DFT results

formula; symmetry; system; method; lowest zone-center optical phonon frequency (negative if imaginary) [cm^-1]
Na2VCS; P-6m2; -; PET-OMat-S (machine-learned potential); -177.4
Sr2AgInO4; P4/mmm; on the lattice of Ba2AgInO4; GGA-PBE; -99.19
CdHgSSe; No. 160; +0.8% [0001] uniaxial strain; DFT-LDA; 28.45
scandium(III) phosphate (ScPO4); No. 82; -; GGA-PBE; 47.81